Computed values

magnesium fluorozirconate (MgZrF$_6$) in Fm$\bar{3}$m, No. 225
functional: r2SCAN
electronic permittivity: 1.96
lowest optical vibration at Γ: -18 cm⁻¹
highest vibration at Γ, with the longitudinal shift: 665 cm⁻¹